First-principles data

At the r²SCAN on HSE06 geometries level, a pair made of antisite C on the Si sublattice and C-site S in 4H-carborundum (4H polytype, charge +1, spin 1/2, on the hexagonal site of C and the quasi-cubic site of Si, about Cs symmetry, nucleus: C with 3 C at 1.56 to 1.58 Å, part of the defect and with the most spin) (remark: in a test radical the isotropic part was over 25% off the all-electron value) shows an isotropic ¹³C hyperfine coupling a of 160 MHz and an axial ¹³C hyperfine coupling b (A∥ = a + 2b) of 63.7 MHz.
At the DD-PBE0 on HSE06 geometries level, substitutional Be in diamond (carbon) (charge 0, spin 1, about Cs symmetry, nucleus: C with 4 C at 1.50 to 1.55 Å, 1.5 Å from the atom with the most spin, mean of 2 alike, the higher in isotropic coupling's size of 2 such) shows an isotropic ¹³C hyperfine coupling a of -4.63 MHz, an axial ¹³C hyperfine coupling b (A∥ = a + 2b) of 1.40 MHz and a net spin on the atom (in its Voronoi cell) of 0.011 electrons.
At the r²SCAN on HSE06 geometries level, C on O's site next to C on O's site in HfZrO4 in Pc (polar orthorhombic phase, Hf and Zr in alternate (001) planes, charge -1, spin 1/2, on the O site with 2 Hf and 2 Zr at a mean 2.19 Å and the O site with 2 Hf and 2 Zr at a mean 2.19 Å, about C1 symmetry, nucleus: C with 1 C at 1.46 Å, 2 Zr at 2.19 to 2.21 Å and 2 Hf at 2.33 to 2.56 Å, part of the defect and with the most spin) (remark: this charge is never the stable one; in a test radical the isotropic part was over 25% off the all-electron value) shows an isotropic ¹³C hyperfine coupling a of 54.2 MHz and an axial ¹³C hyperfine coupling b (A∥ = a + 2b) of 37.6 MHz.